Computed values

Calculations on Ni$_4$Ag$_3$In$_3$ in #10 (+0.75% (100) biaxial strain) with DFT (PBE) yield an electronic density of states near the Fermi level (within about 0.2 eV) of 0.613 states/eV per atom, an energy relative to the unstrained structure of 0.966 meV/atom and an avg. in-plane stress (+ = tension) of 1.242 GPa.
Calculations on orthorhombic NiGe in #62 (uniaxial [100] strain of -0.75%) with r2SCAN meta-GGA yield an electronic density of states near the Fermi level (within about 0.2 eV) of 0.304 states/eV per atom.
With r2SCAN meta-GGA, we obtain for HfPbCSn in #156 an electronic density of states near the Fermi level (within about 0.2 eV) of 0.514 states/eV per atom.
With r2SCAN meta-GGA, we obtain for bcc Ru an electronic density of states near the Fermi level (within about 0.2 eV) of 1.869 states/eV per atom.